* monoclinic CaAlInO$_{4}$ (P2$_{1}$/m): HSE06 polycrystalline shear modulus in the Voigt-Reuss-Hill approximation 48.33 GPa, Young's modulus (Voigt–Reuss–Hill average) 128.4 GPa, ω$_{max}$(Γ) of the simulation cell 699.4 1/cm, mixing enthalpy with respect to P21/m CaAl$_{2}$O$_{4}$ and P21/m CaIn$_{2}$O$_{4}$ 28.8 meV per atom, ν$_{H}$ 0.329, speed of sound (longitudinal, polycrystalline) 6.273 km/s
* orthorhombic Al$_{2}$In$_{3}$N$_{5}$ (Imm2): PBEsol polycrystalline shear modulus in the Voigt-Reuss-Hill approximation 73.96 GPa, Young's modulus (Voigt–Reuss–Hill average) 192.2 GPa, ν$_{H}$ 0.299, empirically predicted hardness H$_{V}$ 11.17 GPa, speed of sound (longitudinal, polycrystalline) 6.634 km/s
* trigonal Al$_{6}$P$_{2}$AsSb$_{3}$ (P3m1): PET-OMat-S (machine-learned potential) polycrystalline shear modulus in the Voigt-Reuss-Hill approximation 32.38 GPa, Young's modulus (Voigt–Reuss–Hill average) 82.15 GPa, elastic modulus C$_{11}$ 104.3 GPa, elastic modulus C$_{12}$ 35.79 GPa, elastic modulus C$_{13}$ 32.95 GPa, elastic modulus C$_{33}$ 121.2 GPa
* MgCd2O3 (P-3m1): r2SCAN polycrystalline shear modulus in the Voigt-Reuss-Hill approximation 67.02 GPa, Young's modulus (Voigt–Reuss–Hill average) 175.4 GPa, elastic modulus C$_{11}$ 235.8 GPa, elastic modulus C$_{12}$ 103.9 GPa, elastic modulus C$_{13}$ 106.5 GPa